Simulation summary

Calculations on B hopping between interstitial positions in titanium disilicide (Cmcm) (via kick-out of Si by B, along the fastest direction [001], p(B₂H₆) = p(H₂) = 1 bar, assuming a dilute solution and no compound formation) with PBEsol + harmonic transition-state theory on rescaled r2SCAN geometries and vibrations (remark: not checked against measurements; one hop wasn't confirmed by a DFT saddle, so a barrier may be higher; reaching this path from the most stable site may cost more) yield a common logarithm of the permeability coefficient in atoms per metre per second at 100 °C of -19.7, a common logarithm of the permeability coefficient in atoms per metre per second at 400 °C of 1.2 and a common logarithm of the permeability coefficient in atoms per metre per second at 800 °C of 11.1. Calculations on I hopping between interstitial positions in rhodium silicide (Pnma) (parallel to [010], the direction of highest diffusivity, in 1 bar HI + 1 bar H₂, treated as a dilute solid solution with no compound phases, at equilibrium I replaces one Si and pushes it off its site) with r2SCAN + harmonic transition-state theory (remark: not checked against measurements; the lowest interstitial has a host atom off its site, which may take a high barrier to reach; the small cell strains the interstitial, raising its energy; the small cell strains the saddle, raising its energy; one saddle of the network is mostly a move of host atoms, with an assumed prefactor; a lower path may have been missed) yield a common logarithm of the permeability coefficient in atoms per metre per second at 100 °C of -104.9, a common logarithm of the permeability coefficient in atoms per metre per second at 400 °C of -50.9 and a common logarithm of the permeability coefficient in atoms per metre per second at 800 °C of -25.7. With RPBE + harmonic transition-state theory on rescaled r2SCAN geometries and vibrations, we obtain for He hopping between interstitial positions in iridium oxide (P4₂/mnm) (at 1 bar He, parallel to [001] (fastest direction), dilute-solution model ignoring compound formation) (remark: not checked against measurements; rough, as the barrier is comparable to kT) a common logarithm of the permeability coefficient in atoms per metre per second at 100 °C of -16.1, a common logarithm of the permeability coefficient in atoms per metre per second at 400 °C of -1.9 and a common logarithm of the permeability coefficient in atoms per metre per second at 800 °C of 4.7. Calculations on P migration by the interstitial mechanism in RhAl (Pm-3m) (under 1 bar of P2, as if the solution stayed dilute and no compound formed) with r2SCAN + harmonic transition-state theory (remark: not checked against measurements; the small cell strains the interstitial, raising its energy; the small cell strains the saddle, raising its energy) yield a common logarithm of the permeability coefficient in atoms per metre per second at 100 °C of -57.0, a common logarithm of the permeability coefficient in atoms per metre per second at 400 °C of -23.7 and a common logarithm of the permeability coefficient in atoms per metre per second at 800 °C of -8.2. With PBEsol + harmonic transition-state theory on rescaled r2SCAN geometries and vibrations, we obtain for F hopping between interstitial positions in pentatitanium trisilicide (P6₃/mcm) (along [001], where transport is fastest, 1 bar F₂ atmosphere, treated as an ideal dilute solution without compound formation) (remark: not checked against measurements; beyond the dilute limit, so only a formal value) a common logarithm of the permeability coefficient in atoms per metre per second at 100 °C of 45.9, a common logarithm of the permeability coefficient in atoms per metre per second at 400 °C of 33.1 and a common logarithm of the permeability coefficient in atoms per metre per second at 800 °C of 27.3. Calculations on He migration by the interstitial mechanism in Ta (P42/mnm) (in the fastest direction, nearly isotropic, under 1 bar of He, as if the solution stayed dilute and no compound formed) with r2SCAN+rVV10 + harmonic transition-state theory on rescaled r2SCAN geometries and vibrations (remark: not checked against measurements) yield a common logarithm of the permeability coefficient in atoms per metre per second at 100 °C of -33.4, a common logarithm of the permeability coefficient in atoms per metre per second at 400 °C of -11.4 and a common logarithm of the permeability coefficient in atoms per metre per second at 800 °C of -1.2. Calculations on S hopping between interstitial positions in dititanium nitride (P4₂/mnm) (parallel to [001], the direction of highest diffusivity, in 1 bar H₂S + 1 bar H₂, treated as a dilute solid solution with no compound phases, at equilibrium S replaces one N and pushes it off its site) with RPBE + harmonic transition-state theory on rescaled r2SCAN geometries and vibrations (remark: not checked against measurements; the lowest interstitial has a host atom off its site, which may take a high barrier to reach; in the undisturbed crystal it would dissolve less, bind to vacancies more strongly and perhaps move faster; one saddle of the network is mostly a move of host atoms, with an assumed prefactor; reaching this path from the most stable site may cost more) yield a common logarithm of the permeability coefficient in atoms per metre per second at 100 °C of 4.1, a common logarithm of the permeability coefficient in atoms per metre per second at 400 °C of 10.8 and a common logarithm of the permeability coefficient in atoms per metre per second at 800 °C of 14.0. Calculations on I hopping between interstitial positions in titanium carbide (Fm3̄m) (I replacing C at rest, the C atom kicked out, gas reference I2 at 1 bar, dilute, no compounds formed) with r2SCAN + harmonic transition-state theory (remark: not checked against measurements; the small cell strains the interstitial, raising its energy; the small cell strains the saddle, raising its energy; a lower path may have been missed) yield a common logarithm of the permeability coefficient in atoms per metre per second at 100 °C of -191.6, a common logarithm of the permeability coefficient in atoms per metre per second at 400 °C of -98.1 and a common logarithm of the permeability coefficient in atoms per metre per second at 800 °C of -54.6.